{"formula": "α-cristobalite SiO2(101) at a coverage of 4.9 NH2 nm⁻²", "case": "band of the scissor of NH2 bonded to Si (7 modes per cell) at the reacting site before the step N-H* + HfCl4 → N-HfCl3* + HCl, cell area 1.6 nm²", "xc": "DFT-PBEsol", "remark": "not checked against measurements; one of several forms of this termination; rough, from few k-points", "IR intensity per cell summed over both in-plane directions [km/mol]": 57}
{"formula": "neutral aqueous hydrolysis of Si(CH2SiH3)(OH)2–NHSiH3 (a cluster mimicking SiCN) at the Si–N bond", "case": "alt. to lowest path found, associative mechanism, pure H₂O, 3 additional explicit H₂O", "xc": "PBE0-D3(BJ)/SMD//B3LYP-D4", "remark": "this method missed its lab check; ωB97M-V's Si-N barriers are far below those from measured etch rates", "Gibbs free energy barrier at 25 °C (largest rise from the reactants or any preceding minimum) [kJ/mol]": 94.3}
{"formula": "InGaZnO4 (amorphous, quench rate = 270 K/ps)", "case": "O atom (bonded to 3 In and 1 Zn; 2.78 Å from the defect) at interstitial H (charge +1; as a hydroxyl; nearest metals In at 2.5 Å, Zn at 2.5 Å, Zn at 2.7 Å, Zn at 2.7 Å and In at 2.7 Å)", "xc": "LAK on r2SCAN geometries", "remark": "such values missed their lab check; a learned potential made the glass", "NQCC C_Q for ¹⁷O [MHz]": 2.51}
{"formula": "Ge(100)-(2×1) with the dangling bond of each dimer atom saturated by H", "case": "band of the antisymmetric N-C stretch of CH3 bonded to N (mixed with the skeletal bend at Hf bonded to Ge and three N; rock of CH3 bonded to N; 3 modes per cell) at the reacting site after the step Ge-H* + Hf(NMe2)4 → Ge-Hf(NMe2)3* + HNMe2, cell area 1.3 nm²", "xc": "DFT-PBEsol", "remark": "not checked against measurements; the product may have lower forms; rough, from few k-points", "IR intensity per cell summed over both in-plane directions [km/mol]": 98}
{"formula": "hexagonal La2O3", "sg": "P-3m1", "case": "vacancy of La, net spin 1 μB at charge -2 and 0 μB at charge -3", "xc": "DFT-r2SCAN", "remark": "one charge is never the lowest (negative U); from an extrapolated curve; such barriers missed their lab check, and real ones can be far lower", "Marcus barrier for electron capture in charge state -2 [eV]": 2.24}
{"formula": "(2×2) phase of fcc-site O on Ir(111) at 1/4 ML coverage", "case": "O atom (bonded to H and C, and to Ir of the surface) of intact adsorbed CF3COOH, surface coverage 0.98 nm⁻²", "xc": "r2SCAN ΔSCF on r2SCAN+rVV10 geometries", "remark": "its lab check passed, but had no case like this; at best metastable, as a reacted form is lower; a bond of the surface opens", "O 1s core-level binding energy (CLBE, Fermi-level reference, aligned to one measured peak) [eV]": 531.44}
{"formula": "NiAs-type RhTe", "case": "Fuchs–Sondheimer p = 0, no grain-boundary scattering, averaged over orientations", "xc": "RPBE + a Boltzmann size-effect model", "remark": "not checked against measurements; its bulk resistivity comes from a calculation that missed its lab check", "electrical resistivity at T = 295 K for a square cross-section interconnect line with 5 nm width [uOhm cm]": 45.7, "electrical resistivity at T = 295 K for a square cross-section interconnect line with 10 nm width [uOhm cm]": 35.2, "electrical resistivity at T = 295 K for a square cross-section interconnect line with 20 nm width [uOhm cm]": 30.2, "electrical resistivity at T = 295 K for a square cross-section interconnect line with 50 nm width [uOhm cm]": 27.4}
{"formula": "Gd-doped polar orthorhombic ZrO2 (Pca2₁) with Gd on 6.25% of cation sites and charge-compensating vacancies on 1.56% of O sites", "case": "biaxially strained (+3%) (001) film, single Zr30Gd2O63 SQS, coherent polarization reversal, O-crossing path through Pbcm (cation planes traversed)", "xc": "DFT (LDA)", "remark": "the same calculation in r2SCAN+rVV10 missed its lab check; real films switch at far lower fields", "theoretical intrinsic coercivity from the steepest slope of the polarization-reversal path, forward [MV/cm]": 14.4, "intrinsic coercive field for backward switching, from the steepest slope of the energy path [MV/cm]": 13.1}
{"formula": "Ru", "sg": "P6_3/mmc", "case": "vacancy-mediated jump of one Sn solute atom into an adjacent vacant Ru site, jump vector (1, 1, 0) in fractional coordinates, jump length 2.7 Å", "xc": "DFT-r2SCAN", "remark": "not checked against measurements", "migration barrier [eV]": 0.94}
{"formula": "gas-phase reaction SiH3Br → SiH2 + HBr", "xc": "ωB97M(2)//PBE0-D3(BJ)", "remark": "not checked against measurements; the saddle lies below the separated products", "single-step barrier height in enthalpy at 298 K [kJ/mol]": 296.8}
{"formula": "dissociation of adsorbed HI into H* and I* on Rh(111) at an I precoverage of 6.0 nm⁻²", "case": "surface cell area 1.01 nm²", "xc": "harmonic transition-state theory on RPBE//rev-vdW-DF2", "remark": "any barrier to entering the layer is left out; the saddle is mainly another motion than the bond's breaking", "common logarithm of the reaction probability per surface collision from the gas phase at 300 °C, layer blocking not included": -7.4}
{"formula": "Si(110) covered with hydrogen except at the reacting site", "case": "band of the Si-H stretch of SiH bonded to Si (one mode per cell) at the reacting site after the step SiH2CH3* → SiH* + CH4(g) (at two bonded surface atoms (Si-SiH2CH3 and Si-H)), cell area 1.3 nm²", "xc": "r2SCAN+rVV10", "remark": "the product may have lower forms", "harmonic normal-mode frequency [cm-1]": 2021, "anharmonic wavenumber estimated from a Morse potential [cm-1]": 1942, "harmonic frequency with H replaced by D [cm-1]": 1453}
{"formula": "F on C's site in a stack of monoclinic HfO2(001) between Ti3AlC(001) electrodes", "case": "2.1 Å inside the electrode from interface 1, at a site bonded to 6 Ti, 7.5×10¹³ per cm²", "xc": "DFT-HSE06", "remark": "one site in one model; includes a wider rearrangement of the stack; its own relaxation would lower it; run without spin; not checked against measurements", "formation energy at the electrode's Fermi level (against F2 molecules and graphite) [eV]": -0.41}
{"formula": "4H-SiC(000-1) with single-bilayer steps and hydrogen passivation everywhere but the reaction site", "case": "reaction SiCl4(g) → SiCl3* + Cl* (dissociative adsorption; SiCl3 goes to the C atom and Cl to the Si atom) at an atom of a step's edge and a top atom bonded to it (bare Si and bare C), 2.62 nm² surface cell", "xc": "ωB97M-V//r2SCAN+rVV10", "remark": "not checked against measurements", "pre-reaction adsorption energy, negative when bound [eV]": -0.52, "energy of reaction, from isolated reactants to product [eV]": -3.60}
{"formula": "clean (111) surface of copper", "case": "one impact of a neutral 15 eV Ar atom, normally incident, aimed 0.71 Å from one top-layer Cu atom and 1.90 Å from another, substrate temperature 0 K, depths relative to the highest substrate atom, negative above it", "xc": "r2SCAN molecular dynamics", "remark": "one trajectory, not a mean", "slab KE at t = 174.8 fs [eV]": 3.76}
{"formula": "Ni(cyclo[C(CHCH3)CHCHCHCH])* dissociation on Al/Ni-terminated NiAl(110) (yielding Ni* + cyclo[C(CHCH3)CHCHCHCH]*)", "xc": "optB88-vdW//rev-vdW-DF2", "remark": "the same calculation in rev-vdW-DF2 missed its lab check; DFT didn't follow the whole path", "intrinsic activation energy of the surface step, from the adsorbed reactant [eV]": 1.43}
{"formula": "cubic ZnTe", "case": "Ru_Zn center", "xc": "DD-RSH-CAM", "remark": "spin-orbit coupling matters here, and is left out; less sure for a partly filled d or f shell", "E(+1/0) - E_VBM [eV]": 0.53, "E_CBM - E(+1/0) [eV]": 2.28, "E(0/-1) - E_VBM [eV]": 1.05, "E_CBM - E(0/-1) [eV]": 1.75}
{"formula": "gas-phase dissociative electron attachment e⁻ + TaCl4(OMe) → TaCl4 + OCH3⁻", "xc": "ωB97M-V//ωB97X-D3(BJ)", "remark": "not checked against measurements", "thermochemical threshold Eth(0 K) [eV]": 2.48}
{"formula": "zinc-blende BAs", "case": "Sb_B center, q = +2, defect density 1×10²⁰ cm⁻³, without phonon-carrier scattering", "xc": "r2SCAN + T-matrix and Boltzmann transport", "remark": "this method missed its lab check on dopants that give free carriers", "κ_lat at 300 K with boundary scattering (L = 20 nm) [W/m·K]": 18.1, "κ_lat at 300 K with boundary scattering (L = 100 nm) [W/m·K]": 46.4, "κ_lat at 300 K with boundary scattering (L = 1000 nm) [W/m·K]": 86.5}
{"formula": "clean (100)-oriented TiN surface", "case": "reaction MoCl5 → MoCl4* + Cl* at a full inhibitor layer of acetylacetone (enol) (bound by Hacac → C5H7O2* + ½ H2; 3.4 per nm²), less one molecule per cell,, 1.78 nm² surface unit cell, gas-phase pressure of 10 Pa", "xc": "transition-state theory on rev-vdW-DF2//r2SCAN+rVV10", "remark": "not checked against measurements; an unconfirmed saddle; with estimated vibrations", "log10 of net reaction events per site per second at 250 °C, disregarding competing reactions": 4.1, "log10 of net reaction events per site per second at 400 °C, disregarding competing reactions": 4.1, "log10 of net reaction events per site per second at 550 °C, disregarding competing reactions": 4.0}
{"formula": "amorphous indium zinc oxide with an atomic In:Zn ratio of 5:1", "case": "O atom (bonded to 4 In; to 3 In without the defect; 2.31 Å from the defect) at an O vacancy (charge +2; the missing O was bonded to 4 In; nearest metals In at 2.1 Å, In at 2.2 Å, In at 2.3 Å, In at 2.3 Å and In at 3.4 Å)", "xc": "DFT-r2SCAN", "remark": "not checked against measurements; a learned potential made the glass; includes a lasting rearrangement of the glass; without the cell's charged background, about 0.2 eV higher per unit of positive charge; with the core hole its sign may differ", "O 1s XPS binding energy shift (initial-state approximation) referenced to the mean of all O sites in the defect-free film [eV]": 0.53, "O 1s BE shift (initial state only, same atom, defective minus pristine) [eV]": 0.40}
{"formula": "intermediate minimum on the potential energy surface for the gas-phase ligand exchange TaBr5 + Al(CH3)3 → Ta(CH3)Br4 + Al(CH3)2Br", "case": "singlet, both breaking and forming bonds present", "xc": "PW6B95-D3(BJ)//ωB97X-D3(BJ)", "remark": "not checked against measurements", "H − H(separated reactants) at 298 K [kJ/mol]": -81.9}
{"formula": "(Sr, F) co-doped rutile TiO2 with 1 Sr replacing Ti and 2 F replacing O in 8 formula units", "case": "most stable arrangement identified, unstressed, Imm2 (No. 44), ideal rutile frame with a ≤ b", "xc": "DFT (LDA)", "remark": "not checked against measurements", "unit cell parameter a [Å]": 4.898, "lattice parameter b [Å]": 4.898, "lattice parameter c [Å]": 2.960, "cell volume divided by the number of formula units [Å3]": 35.00, "maximum deviation of the cell angles from 90° [deg]": 9.7}
{"formula": "[Sn(H3SiO4)(OH)5]²⁻ dissolved in water", "case": "octahedral, singlet, ligand bound by 1 O, protonated at O ×3; ligand, in any protonation state: silicate", "xc": "B3LYP-D4/C-PCM with no outer waters", "d(O–H) of the most positively charged hydrogen [Å]": 0.968, "ZPVE [kJ/mol]": 294.3, "number of atoms directly bonded to the tin atom": 6}
{"formula": "adsorbate-free Mo(110)", "case": "Cl atom (bonded to Si; one of 2 alike) of intact adsorbed Si2Cl6, surface coverage 0.89 nm⁻²", "xc": "RPBE ΔSCF on r2SCAN+rVV10 geometries", "remark": "not checked against measurements; at best metastable, as a reacted form is lower; a charge-transfer final state, so the main line may lie higher", "ΔEB(Cl 2p3/2) relative to Si-bonded Cl in Si2Cl6 gas with the surface's pre-adsorption work function added [eV]": -1.45}
{"formula": "tetragonal GeO2", "case": "Cl_O center, net charge +1 e", "xc": "r2SCAN + T-matrix", "remark": "not checked against measurements; the defect's scattering is probably a little low; a weak resonance can come from the cell's size; rough, as an atom is too loosely held to be harmonic", "frequency of resonant phonon scattering [THz]": 2.1}
{"formula": "1L-SnTe in the SnS-type phase", "case": "biaxial strain: +4%, starting geometry for relaxation: polar", "xc": "r2SCAN+rVV10", "remark": "not checked against measurements", "valence band maximum relative to the vacuum above (at 0.76 of the way from Γ to X) [eV]": -4.758, "conduction band minimum relative to the vacuum above (at 0.80 of the way from Γ to X) [eV]": -3.541}
{"formula": "one CO molecule on suspended single-layer h-BN with a tetravacancy (one N plus its three neighbors) whose 6 edge atoms are substituted with O", "xc": "r2SCAN+rVV10", "remark": "r2SCAN+rVV10 missed its lab check on the few such cases measured", "permeation TS energy (gas-phase reference) [eV]": 0.57, "physical adsorption energy (negative = energetically favorable) [eV]": -0.170, "penetration barrier relative to the physisorption minimum [eV]": 0.74}
{"formula": "cubic Y2O3", "sg": "Ia-3", "case": "Pt_i center", "xc": "G₀W₀@r2SCAN + r2SCAN relaxation energies", "remark": "a lower state may be missing; spin-orbit coupling matters here, and is left out; less sure for a partly filled d or f shell; a charge may not be stable; the carriers may be the host's own; the host's gap may be too narrow; not converged with the cell's size; not checked against measurements", "E(-2/-3) - E_VBM [eV]": 5.99}
{"formula": "adsorbed Ni monomer on clean NiSi(010) (Miller indices referred to the Pnma cell with shortest edge b)", "xc": "RPBE", "remark": "the same calculation in r2SCAN+rVV10 missed its lab check on barriers; the thin slab distorts; the surface is metastable, as it has a lower form", "lowest-barrier direction's hop activation energy [eV]": 0.976, "Ed (hopping, second easiest direction) [eV]": 2.019}
{"formula": "non-crystalline Si3N4 with 4.3 surface NH2 and 4.3 surface NH per square nanometer", "case": "reaction Mo(CO)6 → MoC6O6(NH2)* (in which the surface's Si-N bond parts, with what it took from the surface in brackets) at a full inhibitor layer of acetylacetone (enol) (bound by Hacac + NH2* → C5H7O2* + NH3; 3.4 per nm²), less one molecule per cell,, 1.16 nm² supercell", "xc": "HSE06-D3(BJ)//r2SCAN+rVV10", "remark": "not checked against measurements; an unconfirmed saddle; its edge-sharing tetrahedra may be unusually reactive; one patch of a glass that a learned potential made; the slab has a lower form", "transition-state level, with the zero of energy at the separated reactants [eV]": 1.12, "surface reaction barrier starting from the adsorbed state [eV]": 1.74, "shift of the transition-state energy by the inhibitor, inhibited less uninhibited surface, each at its best site [eV]": 0.24}
{"formula": "loss of one H atom from adsorbed SiH2Br2 to the surface, forming SiHBr2* and H*, on Si-terminated TiSi2 (C54) (111)", "xc": "optB88-vdW//rev-vdW-DF2", "remark": "not checked against measurements", "energy of reaction with all species adsorbed separately [eV]": -0.56}